With r2SCAN+SOC, we obtain for Ir1 Nb1 Pb1 in F-43m (remark: doubtful: it includes the strain energy of another functional's geometry) an enthalpy of formation of -0.3 eV per atom.
As measured, unstrained HgTe (F-43m) has a band gap of 0.0 eV (300 K). With HSE06 hybrid DFT, we obtain for cinnabar-type mercury(II) telluride (uniaxial strain ∥ [0001]: -3.6%) a calculated smallest direct gap of 1.300 eV, a median optical transition energy of 3.645 eV, an energy difference ΔE with respect to the unstrained lattice of 3.737 meV per atom and a uniaxial stress (tension positive) of -0.975 GPa.
Calculations on Bi1 Cs1 In1 K1 in R3m with r2SCAN meta-GGA yield a m<sub>e</sub>* of 0.44 mₑ.
With CHGNet 0.3.0+D3(BJ) (machine-learned potential), we obtain for NiAs-type baria in P6<sub>3</sub>/mmc (biaxial ε<sub>∥</sub> = -0.8%, (11-20) plane) an energy difference ΔE with respect to the unstrained lattice of 0.829 meV per atom and an avg. in-plane stress (+ = tension) of -0.794 GPa.
Calculations on Br3 Hg1 in C2 with PET-OMat-S (machine-learned potential) yield a bulk modulus K of 2 GPa.
With MACE-MPA-0 (machine-learned potential), we obtain for Ge4 S4 Sn1 Te1 in R3m (remark: doubtful: it relaxed to a cell whose proportions differ from the given one's by over 8%) a bulk modulus K of 37 GPa.
Calculations on Ge3 H3 O6 Sc1 in R3m with r2SCAN meta-GGA (remark: doubtful) yield a harmonic mean of the directional hole effective masses of 4.142 mₑ.
With MACE-MPA-0 (machine-learned potential), we obtain for Al1 Co1 Nb1 Pt1 in F-43m a volume per atom of 15 Å3/atom.